{"formula": "NaLa2PaO6", "sg": "R3", "xc": "r2SCAN shifted to the HSE06 gap", "refractive index at long wavelengths": 1.91, "electronic permittivity": 3.65, "refractive index at 589 nm": 1.94, "birefringence at long wavelengths": 0.030, "birefringence at 589 nm": 0.031, "Abbe number": 41}
{"formula": "Pr2NiZrO6", "sg": "P2_1/c", "xc": "r2SCAN+U shifted to the HSE06 gap", "refractive index at long wavelengths": 2.08, "electronic permittivity": 4.35, "refractive index at 589 nm": 2.13, "birefringence at long wavelengths": 0.041, "birefringence at 589 nm": 0.045, "Abbe number": 38}
{"formula": "BaSr2Po3", "sg": "P-3m1", "xc": "r2SCAN shifted to the HSE06 gap+SOC", "refractive index at long wavelengths": 2.59, "electronic permittivity": 6.72, "refractive index at 589 nm": 3.18, "birefringence at long wavelengths": 0.006, "birefringence at 589 nm": 0.026, "onset of direct absorption at 1 per μm [eV]": 1.82}
{"formula": "LiSrWF8", "sg": "I-4", "xc": "r2SCAN+U shifted to the HSE06 gap", "refractive index at long wavelengths": 1.56, "electronic permittivity": 2.44, "refractive index at 589 nm": 1.58, "birefringence at long wavelengths": 0.049, "birefringence at 589 nm": 0.052, "Abbe number": 57}
{"formula": "Cu2S", "sg": "R-3m", "xc": "r2SCAN shifted to the HSE06 gap", "refractive index at long wavelengths": 2.69, "electronic permittivity": 7.21, "refractive index at 589 nm": 3.45, "birefringence at long wavelengths": 0.147, "birefringence at 589 nm": 0.524, "onset of direct absorption at 1 per μm [eV]": 2.02}
{"formula": "BaB2Se4", "sg": "Cc", "xc": "r2SCAN+rVV10 shifted to the HSE06 gap", "refractive index at long wavelengths": 2.36, "electronic permittivity": 5.58, "refractive index at 589 nm": 2.49, "birefringence at long wavelengths": 0.130, "birefringence at 589 nm": 0.144, "Abbe number": 13}
{"formula": "AlThSbO6", "sg": "P312", "xc": "r2SCAN shifted to the HSE06 gap", "refractive index at long wavelengths": 1.88, "electronic permittivity": 3.52, "refractive index at 589 nm": 1.90, "birefringence at long wavelengths": 0.010, "birefringence at 589 nm": 0.010, "Abbe number": 52}
{"formula": "LiCdSBr", "sg": "P3m1", "xc": "r2SCAN+rVV10 shifted to the HSE06 gap", "refractive index at long wavelengths": 1.99, "electronic permittivity": 3.94, "refractive index at 589 nm": 2.07, "birefringence at long wavelengths": 0.091, "birefringence at 589 nm": 0.127, "Abbe number": 14}
{"formula": "RbNaTcBr6", "sg": "P-31c", "xc": "r2SCAN+rVV10 shifted to the HSE06 gap", "refractive index at long wavelengths": 1.90, "electronic permittivity": 3.61, "refractive index at 589 nm": 2.01, "birefringence at long wavelengths": 0.005, "birefringence at 589 nm": 0.010, "Abbe number": 9.3}
{"formula": "KTl2NbO4", "sg": "Pmn2_1", "xc": "r2SCAN+rVV10 shifted to the HSE06 gap", "refractive index at long wavelengths": 2.04, "electronic permittivity": 4.14, "refractive index at 589 nm": 2.12, "birefringence at long wavelengths": 0.054, "birefringence at 589 nm": 0.071, "Abbe number": 16}
{"formula": "Sr2Pb2HoCu3O8", "sg": "P2_1/c", "xc": "r2SCAN shifted to the HSE06 gap", "refractive index at long wavelengths": 2.39, "electronic permittivity": 5.69, "refractive index at 589 nm": 2.61, "birefringence at long wavelengths": 0.143, "birefringence at 589 nm": 0.245, "onset of direct absorption at 1 per μm [eV]": 2.45}
{"formula": "Zn3BeSe4", "sg": "P-43m", "xc": "r2SCAN shifted to the HSE06 gap", "refractive index at long wavelengths": 2.43, "electronic permittivity": 5.93, "refractive index at 589 nm": 2.56, "Abbe number": 14, "onset of direct absorption at 1 per μm [eV]": 3.02, "calculated onset above band gap [eV]": 0.03}
{"formula": "RuOsSb4", "sg": "P2/m", "xc": "r2SCAN shifted to the HSE06 gap", "refractive index at long wavelengths": 4.16, "electronic permittivity": 17.3, "refractive index at 589 nm": 4.62, "birefringence at long wavelengths": 0.663, "birefringence at 589 nm": 0.846, "onset of direct absorption at 1 per μm [eV]": 1.21}
{"formula": "Ba2Cu5F14", "sg": "C2/c", "xc": "r2SCAN shifted to the HSE06 gap", "refractive index at long wavelengths": 1.56, "electronic permittivity": 2.43, "refractive index at 589 nm": 1.58, "birefringence at long wavelengths": 0.050, "birefringence at 589 nm": 0.056, "Abbe number": 49}
{"formula": "NaBiSn2Br8", "sg": "P2/m", "xc": "r2SCAN shifted to the HSE06 gap+SOC", "refractive index at long wavelengths": 2.33, "electronic permittivity": 5.44, "refractive index at 589 nm": 2.92, "birefringence at long wavelengths": 0.086, "birefringence at 589 nm": 0.557, "onset of direct absorption at 1 per μm [eV]": 1.98}
{"formula": "KCaRhCl6", "sg": "P-31c", "xc": "r2SCAN+rVV10 shifted to the HSE06 gap", "refractive index at long wavelengths": 1.78, "electronic permittivity": 3.17, "refractive index at 589 nm": 1.82, "birefringence at long wavelengths": 0.015, "birefringence at 589 nm": 0.017, "Abbe number": 24}